Computed values

## ZrSe2 (space group P21/c)
LDA results
remark: doubtful: it includes the strain energy of another functional's geometry
energy relative to the P42/nmc structure: -185.3 meV/atom